First-principles data

Ta4CoCuAl4 in Amm2, No. 38 by r²SCAN → V/N 15.3 Å^3/atom
YHS2 in Pmn2_1, No. 31 by HSE06+D3 → V/N 21.9 Å^3/atom
LaGaOSe2 in Pca2_1, No. 29 by PBEsol → V/N 21.2 Å^3/atom
B2AsP in P3m1, No. 156, superlattice with 3/3 periodicity by PBEsol → V/N 12.6 Å^3/atom